First-principles data

Compound & Space group & Case & Theory & Remark & Result \\
\hline
hydroxylated monoclinic HfO2(-111), with 2.3 terminal OH, 2.3 bridging OH and 2.3 H2O per nm² & - & O atom (bonded to Ru; accepting an H bond from O) of intact adsorbed RuO4, coverage 0.76 per nm² & r2SCAN on r2SCAN+rVV10 geometries & a bond of the surface opens & ground-state partial charge on O from Bader analysis -0.69 e \\
bare InP(110) surface & - & O atom (bonded to P and In of the surface) of reacted RuO4 (split into O3Ru (on In and P) and O (on In and P)), coverage 0.68 per nm² & r2SCAN on r2SCAN+rVV10 geometries & other products may be lower & ground-state partial charge on O from Bader analysis -1.45 e; Bader charge of O with the core hole (hole charge included) -0.86 e; increase in the adsorbate's Bader electron population with the core hole (an overestimate of the charge transfer) 0.37 \\
amorphous Ta$_{2}$O$_{5}$ surface with OH at an areal density of 4.7 nm⁻² & - & O atom (in C2H3O2; bonded to C; accepting an H bond from O) of reacted acetic acid (split into C2H3O2 (on Ta) and H (on O)), coverage 0.79 per nm² & r2SCAN on r2SCAN+rVV10 geometries & one small patch, and a learned potential made the glass; the surface is metastable, as it has a lower form; other products may be lower & ground-state partial charge on O from Bader analysis -1.24 e; Bader charge of O with the core hole (hole charge included) -0.70 e; increase in the adsorbate's Bader electron population with the core hole (an overestimate of the charge transfer) 0.21 \\
monoclinic ZrO2 & P21/c & La on Zr's site next to a vacancy of O, charge +1, on the O site with 3 Zr at 2.05 to 2.16 Å & r2SCAN & - & Bader charge of one O atom 3.1 Å from the defect center -1.39 e; Bader charge of one Zr atom 3.1 Å from the defect center 2.61 e; Bader charge of one O atom 3.2 Å from the defect center -1.35 e; q$_{Bader}$(O) averaged over 2 atoms 3.3 Å from the defect center -1.35 e; Bader charge of one O atom 4.0 Å from the defect center -1.36 e; Bader charge of one Zr atom 4.0 Å from the defect center 2.66 e \\
α-cristobalite SiO2(101) with 4.9 single silanols per nm² & - & surface O atom (bonded to Si, and to V of the adsorbate; 0.1 Å above the adsorbate-free surface's top heavy atom) beside the adsorbed product of the step O-VOCl2* + H2O → O-VCl2(OH)2* (earlier: VOCl3 binds at O-H and loses Cl as HCl), coverage 0.61 per nm² & r2SCAN on r2SCAN+rVV10 geometries & the product may have lower forms & ground-state partial charge on O from Bader analysis -1.25 e; Bader charge of O with the core hole (hole charge included) -0.79 e \\
(0001)-oriented hexagonal La$_{2}$O$_{3}$ with a hydroxylated surface carrying 10.0 OH sites per nm² & - & surface O atom (bonded to 2 H and 2 La; donating an H bond to Cl, donating an H bond to O; 0.2 Å above the adsorbate-free surface's top heavy atom) beside intact adsorbed HfCl4, coverage 0.83 per nm² & r2SCAN on r2SCAN+rVV10 geometries & one of several forms of this termination; the surface is metastable, as it has a lower form; a bond of the surface opens & ground-state partial charge on O from Bader analysis -1.38 e \\
bare Cu$_{2}$O(111) surface & - & O atom (in C4H10AlO; bonded to C and Al) of reacted AlMe2(OiPr) (split into C4H10AlO (on Cu and O) and CH3 (on O)), coverage 0.81 per nm² & r2SCAN on r2SCAN+rVV10 geometries & another termination may be more stable; the surface is metastable, as it has a lower form; includes a rearrangement of the slab; other products may be lower & ground-state partial charge on O from Bader analysis -1.40 e; Bader charge of O with the core hole (hole charge included) -0.79 e; increase in the adsorbate's Bader electron population with the core hole (an overestimate of the charge transfer) 0.15 \\
p(2×2)-O/Ir(111) (0.25 ML, fcc hollow) & - & O atom (in C3CoNO4; bonded to C; O-C 1.13 Å) of reacted Co(CO)3(NO) (split into C2CoNO3 (on Ir) and CO (on Ir and O)), coverage 0.98 per nm² & r2SCAN on r2SCAN+rVV10 geometries & other products may be lower & ground-state partial charge on O from Bader analysis -1.09 e \\
amorphous Al$_{2}$O$_{3}$ surface with F at an areal density of 7.2 atoms/nm² & - & surface O atom (bonded to 3 Al; 3.7 Å below the adsorbate-free surface's top heavy atom) beside intact adsorbed AlMe2(OiPr), coverage 0.90 per nm² & r2SCAN on r2SCAN+rVV10 geometries & one small patch, and a learned potential made the glass; the surface is metastable, as it has a lower form; a bond of the surface opens & ground-state partial charge on O from Bader analysis -1.66 e; Bader charge of O with the core hole (hole charge included) -0.95 e \\
rhombohedral perovskite lanthanum aluminate & - & strontium-on-lanthanum substitution complexed with a strontium-on-lanthanum substitution, charge 0 & r2SCAN & - & Bader charge of one O atom 5.6 Å from the defect center -1.56 e; Bader charge of one O atom 6.4 Å from the defect center -1.57 e \\
beta-Ga2O3 & C2/m & Al on Ga's site next to Mg on Ga's site, charge -1, on the Ga site with 6 O at 1.94 to 2.08 Å & r2SCAN & - & Bader charge of one O atom 1.2 Å from the defect center -1.46 e; Bader charge of one O atom 1.4 Å from the defect center -1.42 e; Bader charge of one O atom 2.4 Å from the defect center -1.39 e; q$_{Bader}$(O) averaged over 2 atoms 2.5 Å from the defect center -1.36 e; Bader charge of one O atom 2.6 Å from the defect center -1.35 e; Bader charge of one Ga atom 2.7 Å from the defect center 1.99 e \\
MgO (magnesium oxide) & - & fluorine-on-oxygen substitution complexed with a boron-on-magnesium substitution, charge 0 & r2SCAN & - & q$_{Bader}$(O) averaged over 2 atoms 2.2 Å from the defect center -1.69 e; q$_{Bader}$(Mg) averaged over 2 atoms 2.3 Å from the defect center 1.66 e; q$_{Bader}$(Mg) averaged over 2 atoms 2.5 Å from the defect center 1.67 e; q$_{Bader}$(O) averaged over 2 atoms 2.6 Å from the defect center -1.64 e; Bader charge of one Mg atom 3.2 Å from the defect center 1.65 e; Bader charge of one O atom 3.3 Å from the defect center -1.64 e \\
rutile TiO2 & P42/mnm & Ga on Ti's site next to Ga on Ti's site, charge -2 & r2SCAN & - & q$_{Bader}$(O) averaged over 2 atoms 1.3 Å from the defect center -1.20 e; q$_{Bader}$(O) averaged over 4 atoms 2.5 Å from the defect center -1.18 e; q$_{Bader}$(Ti) averaged over 2 atoms 3.1 Å from the defect center 2.33 e; q$_{Bader}$(O) averaged over 4 atoms 3.2 Å from the defect center -1.19 e; q$_{Bader}$(Ti) averaged over 2 atoms 4.4 Å from the defect center 2.35 e \\